First-principles data

With transition-state theory on ωB97M-V//r²SCAN+rVV10, we obtain for the reaction Ru(tmm)(CO)3 → Ru(tmm)(CO)2* + CO (Ru(tmm)(CO)3 = tricarbonyl(trimethylenemethane)ruthenium) on a-Ta2O5 (4.7 OH/nm²) (1.27 nm² surface unit cell, gas-phase pressure of 10 Pa) (remark: r2SCAN+rVV10 missed its lab check on sticking probabilities; one patch of a glass that a learned potential made; the slab has a lower form) a log10(net TOF / s⁻¹) at 150 °C, without competing reactions of -9.1, a log10(net TOF / s⁻¹) at 250 °C, without competing reactions of -7.6, a log10(net TOF / s⁻¹) at 350 °C, without competing reactions of -6.5 and a log10(net TOF / s⁻¹) at 450 °C, without competing reactions of -5.7.

With r²SCAN, we obtain for a vacancy of Si next to interstitial O in beta-Si3N4 in P63/m (charge -3, Cs symmetry, atom: the defect's O, with 1 N as neighbours) (remark: the defect has a further local mode, which wasn't calculated) a maximum eigenvalue of the atom's 3×3 on-site Hessian block (all other atoms frozen) of 37.5 eV/Å², an on-site force constant along the intermediate principal axis (all other atoms fixed) of 4.87 eV/Å² and a minimum principal value of the onsite force-constant tensor Φii (all other atoms clamped) of 1.97 eV/Å².